{"compound": "one Si atom replacing C in the vicinity of the SiO₂/4H-SiC(1-100) interface", "system": "site with 1 O and 3 Si neighbors in amorphous SiO₂, 0.2 Å away from interface 1", "method": "TASK", "remark": "one site in one model; one charge is only metastable; includes a wider rearrangement of the stack; the same calculation in HSE06 missed its lab check", "E_t − E_v (+2/+1), 4H-SiC [eV]": -0.92}